## post-reactive complex in the gas-phase abstraction reaction of H atoms with ReF<sub>6</sub> to give ReF<sub>5</sub> and HF, triplet spin state
r²SCAN-D4//ωB97X-D3(BJ) (ωB97X-V for some structures) results
remark: not checked against measurements; strong spin-orbit coupling is left out
H(298 K) − ΣH(free reactants, 298 K): -195.1 kJ/mol

## Y on Hf's site in a stack of monoclinic HfO2(010) between Mo(110) electrodes with 5.6 more O per nm², 3.0 Å from the electrode's outer plane at interface 1, in the monoclinic HfO2, at a site bonded to 7 O, 9.4×10¹³ per cm²
DFT-PBEsol results
remark: one site in one model; includes another atom's leaving its site; not checked against measurements
formation energy at the electrode's Fermi level (against hcp Y and hcp Hf): -0.20 eV

## amorphous oxide of In and Zn in the atomic ratio 5:1, O atom (bonded to 4 In at 2.07 to 2.33 Å), pristine, quenched model 2
HSE06 on r²SCAN geometries results
remark: such values missed their lab check; a learned potential made the glass
¹⁷O quadrupolar coupling constant C_Q: 3.36 MHz

## otherwise H-covered Ge(110), reaction Br* + H* → HBr(g) (recombinative desorption) at two bonded surface atoms (Ge-Br and Ge-H), 1.36 nm² cell
HSE06-D3(BJ)//r²SCAN+rVV10 with a ωB97M-V cluster correction results
remark: not checked against measurements
reaction energy ΔE<sub>r</sub> to the isolated products: 2.38 eV
ΔE<sub>r</sub> to the adsorbed product state, prior to desorption: 2.00 eV
desorption energy E<sub>des</sub> (gaseous product): 0.39 eV

## BaPdAs [P-6m2], geometry optimized at the r²SCAN level
r²SCAN + SOC + Boltzmann transport with a constant mean free path results
remark: not checked against measurements; without dispersion, so weakly bound layers or chains may lie too far apart
transverse ordinary magnetoresistance Δρ/ρ<sub>0</sub> (three-axis mean, B × mean free path = 100 T·nm): 0.20 %
transverse ordinary magnetoresistance Δρ/ρ<sub>0</sub> (three-axis mean, B × mean free path = 1000 T·nm): 13 %
orbital Δρ/ρ (B ∥ I, three-axis average, Bℓ = 100 T nm): 0.087 %
orbital Δρ/ρ (B ∥ I, three-axis average, Bℓ = 1000 T nm): 2.8 %

## pseudomorphic Re on Pt(100)
rev-vdW-DF2 results
remark: the same calculation in r2SCAN+rVV10 missed its lab check on wetting
energy cost per film atom of growing monolayer 1 from strain-free bulk metal (negative when wetting is favoured): 0.94 eV
ΔE<sub>f</sub> (ML 2) per atom vs. unstrained bulk metal: -0.27 eV
ΔE<sub>f</sub> (ML 3) per atom vs. unstrained bulk metal: 0.04 eV
Δγ = (E<sub>ML</sub>/sub − E<sub>sub</sub> − N E<sub>bulk</sub>)/A: 1.93 J/m2
energy released per atom on forming the first monolayer from free gas-phase atoms (positive if exothermic): 7.14 eV
energy per atom to bury the first monolayer beneath the top substrate layer: -1.52 eV

## amorphous InGaZnO<sub>4</sub> surface with 6.9 OH groups per nm², band of the Ga-O stretch of OH bonded to Ga (mixed with the bend of OH bonded to two Zn; the lower in wavenumber of 2 such; one mode per cell), cell area 1.2 nm²
rev-vdW-DF2 results
remark: one small patch, and a learned potential made the glass
avg. bond length (stretching bonds): 1.840 Å

## Ta(110) with a terrace Cl density of 0.8 per nm², etch step *TaCl4 + *Cl → TaCl5(g) (the Ta is an adatom, and takes Cl from the terrace), 1.23 nm² surface cell
r²SCAN+rVV10 results
remark: not checked against measurements; the initial surface has a lower form
overall reaction energy to the desorbed products: 6.36 eV

## NO adsorbed on the clean W(110) surface, molecular adsorption, coverage 0.88 nm⁻²
r²SCAN+rVV10 results
remark: at best metastable, as a reacted form is lower in r2SCAN+rVV10
energy cost of deforming the surface to its adsorbed geometry: 0.28 eV
adsorbate distortion energy: 2.37 eV
adsorbate-surface interaction energy E<sub>int</sub> at the adsorbed geometry: -6.57 eV
nonlocal correlation contribution to the adsorption energy (dispersion): -0.20 eV
ΔE<sub>ZPE</sub> on adsorption: 0.05 eV
highest harmonic wavenumber of the adsorbate: 821 cm^-1

## beta-silicon nitride, Si-site C next to the N vacancy, charge -2, spin 1/2, on the N site with 3 Si at a mean 1.74 Å, about C1 symmetry, nucleus: Si with 4 N at 1.73 to 1.76 Å, 2.9 Å from the atom with the most spin
r²SCAN on HSE06 geometries results
site spin magnetisation (Voronoi-cell integration): 0.017 electrons

## gas-phase electron–TeHF collision process yielding the TeH⁺ fragment ion, a neutral F atom and 2 free electrons
B2GP-PLYP-D3(BJ)//ωB97X-D3(BJ) results
remark: not checked against measurements
minimum energy thermochemically required for the reaction at 0 K: 12.30 eV

## Si adsorbed on free-standing single-layer 2H-MoSe<sub>2</sub>
DFT-HSE06 results
remark: such values missed their lab check
ε(+/2+) − E<sub>v</sub>: 0.39 eV
E<sub>c</sub> − ε(+/2+): 1.59 eV
(+2/+1) charge transition level relative to the vacuum level: -5.33 eV